{"formula": "H_i in a-In-Ga-Zn-O (In:Ga:Zn = 2:3:1)", "case": "174-atom model no. 7", "xc": "DFT (r2SCAN)", "remark": "a learned potential made the glass; not checked against measurements", "arithmetic mean of the energies at all O sites, relative to the lowest-energy form found, at charge +1 [eV]": 0.93, "energy standard deviation across all O sites, charge +1 [eV]": 0.37}